crystal	space group	theory	elastic constant C44 [GPa]	Poisson's ratio (Hill average)	longitudinal speed of sound in a polycrystal [km/s]	transverse speed of sound in a polycrystal [km/s]	elastic Debye temperature [K]
Zn₂Cs₂AsSb	P-6m2, no. 187	GAM	9.33	0.231	2.952	1.746	171.9